| compound | symmetry | system | theory | remark | result | experiment |
|---|---|---|---|---|---|---|
| lithium magnesium technetium silicide (LiMgTcSi) | P4/nmm, no. 129 | - | DFT-r2SCAN | - | atomic volume 14.3 Å³ per atom | - |
| Sr-Ag-In compound SrAg4In2 | I4/mmm, no. 139 | - | DFT-r2SCAN | - | atomic volume 21.8 Å³ per atom | - |
| Cs-Au compound CsAu | P63/mmc, no. 194 | - | a learned potential, which relaxed it where DFT didn't | - | volume V from ML-potential-only geometry optimization 38.53 Å³ per atom; ΔEf (MLIP-only relaxation) -0.195 eV per atom; ML-potential energy above competing phases at the potential's own optimised structure -9 meV per atom | - |
| Cd(SCN)2 | P21/c, no. 14 | - | DFT-r2SCAN | - | electronic dielectric constant 3.75; lowest zone-centre optical mode frequency 30 cm^-1; frequency of the highest optical mode at the Γ point (LO–TO splitting included) 2117 cm^-1 | - |
| NiCo2TeO6 | R-3, no. 148 | - | r2SCAN+U | - | atomic volume 10.9 Å³ per atom | - |
| Ca-Pt-Cd compound Ca2Pt2Cd | Immm, no. 71 | - | DFT-r2SCAN | - | ΔEf -0.89 eV per atom | - |
| RbFeSe2 | P42/mmc | - | r2SCAN+rVV10 | - | calculated energy gap 0.44 eV | - |
| L-SbOF | - | - | DFT-HSE06 | - | calculated energy gap 4.48 eV | - |
| BiSbS3 | P21/m, no. 11 | - | DFT-r2SCAN | without LO-TO splitting | maximum zone-center phonon frequency (no LO-TO splitting) 322 cm^-1 | - |
| Sr6Si2NH | I4/m, no. 87 | - | DFT-r2SCAN | - | largest principal effective mass of holes 0.59 m₀; energy separation to the next band at the valence band maximum 0.00 eV; smallest splitting between the lowest and next conduction bands near the conduction band minimum 0.00 eV; smallest separation ΔE_min to the next band for near-edge hole states 0.00 eV; mean effective mass m* of the heavier charge carrier 0.34 m₀ | - |
| Rb2GeS3 | C2/m, no. 12 | temperature: 300 | DFT-r2SCAN | - | largest principal value of the r2SCAN BTE lattice thermal conductivity tensor at 300 K 0.62 W/m-K; lattice thermal conductivity along the least conductive direction at 300 K (BTE, r2SCAN) 0.42 W/m-K; anisotropy factor κ_lat(max)/κ_lat(min) at T = 300 K from the BTE with the r2SCAN meta-GGA 1.49; Tr(κL)/3 of the isotopically pure material at 300 K (BTE, r2SCAN functional) 0.54 W/m-K; mean fractional phonon linewidth ⟨Γ/ω⟩ at T = 300 K from r²SCAN 7.0 %; relative coherence contribution to the lattice thermal conductivity at 300 K (r2SCAN) 27 % | - |
| lutetium niobium aluminum carbide (LuNb2AlC2) | P63/mmc, no. 194 | - | DFT-r2SCAN | - | atomic volume 14.5 Å³ per atom | - |
| lithium tantalum sulfide (LiTaS2) | P21/m, no. 11 | - | DFT-r2SCAN | - | ΔEf -1.36 eV per atom | - |
| TeSe | P1 | - | r2SCAN with independent particles and G0W0's gap, at long wavelengths | - | static birefringence Δn (IPA) 0.825; independent-particle refractive index in the long-wavelength limit 4.12 | TeSe (phase not stated): refractive index = 2.8 (film, at 550 nm) |
| ZrSiS | P4/nmm, no. 129 | - | DFT-PBEsol | - | product λ⟨ω²⟩ of EPC constant and mean square phonon frequency 136 meV²; electron-phonon-coupling-weighted log-average phonon energy 29.7 meV | - |
| CsHfIO6 | P312, no. 149 | - | DFT-r2SCAN | - | electronic dielectric constant 2.96 | - |
| magnesium tin sulfide (MgSnS3) | R-3, no. 148 | - | DFT-HSE06 | - | calculated lowest direct bandgap 2.50 eV | - |
| BaCa2GeF2 | P-3m1 | - | DFT-r2SCAN | - | low-frequency dielectric constant 15.2 | - |
| indium aluminum oxide (InAlO3) | R-3, no. 148 | - | DFT-r2SCAN | - | ρ 6.00 g/cm3; energy above the convex hull of competing phases 60 meV per atom; energy of cohesion 5.42 eV per atom | - |
| SrCdSn2O6 | C2/m | - | DFT-HSE06 | - | magnetic moment per atom 0.00 μ_B/atom | - |
| sodium magnesium rhodium hydride (NaMgRhH6) | F-43m, no. 216 | - | DFT-r2SCAN | - | calculated lowest direct bandgap 3.85 eV | - |
| Sr3OI3Br | P-1, no. 2 | - | r2SCAN+rVV10 | - | atomic volume 32.6 Å³ per atom | - |
| Ga5Sn2As7I2 | Imm2 | - | DFT-HSE06 | - | calculated lowest direct bandgap 1.62 eV | - |
| Cs-Li-Cd-Bi compound CsLiCd2Bi2 | P-3m1, no. 164 | temperature: 300 | a constant relaxation time in r2SCAN with spin-orbit coupling | - | undoped Seebeck coefficient at 300 K -48 uV/K | - |